First-principles data

When rhombohedral Ag₂MgSnCl₆ [R3, #146] is calculated with AK13, the calculated band-gap energy is 4.16 eV.